Computed values

We ran r²SCAN on the (01-18) surface of η-Hf3N2 (R-3m) and found that its work function φ is 2.75 eV.
When the (001) face of Ti₅Rh₄Bi₂ intermetallic (I4/mmm) is calculated with r2SCAN+rVV10, the work function φ is 4.18 eV.
We ran r2SCAN+rVV10 on the (111) L12 SnPt₃ surface and found that its work function φ is 5.27 eV.
We ran PBE on the (111) face of ThNi intermetallic (Cmcm) (no spin) and found that its work function φ is 3.12 eV.
When the (110) face of Zr₂RePd intermetallic (Fm3̄m) is calculated with r2SCAN+rVV10, the work function φ is 4.22 eV.
When the (201) face of barium nickel phosphide (BaNiP) (Pnma) (no spin) is calculated with r²SCAN, the work function φ is 3.01 eV.
When the (10-12) surface of AcBeGe (P63/mmc) is calculated with r2SCAN+rVV10, the work function φ is 3.17 eV.
When the (110) L21 TiFe₂Si surface (no spin) is calculated with r²SCAN, the work function φ is 4.42 eV.
We ran r²SCAN on the (0001) face of lanthanum platinum phosphide (LaPtP) (P6₃/mmc) and found that its work function φ is 2.17 eV.
When the (041) face of calcium gold nitride (Ca₂AuN) (Cmcm) is calculated with PBE, the work function φ is 2.64 eV.
We ran PBE on the (0001) face of nickel cobalt sulfide (Ni₆Co₃S₈) (R3̄m) (no spin) and found that its work function φ is 5.32 eV.
We ran r²SCAN on the (101̄1) face of Ta₅Ga₃ intermetallic (P6₃/mcm) and found that its work function φ is 4.08 eV.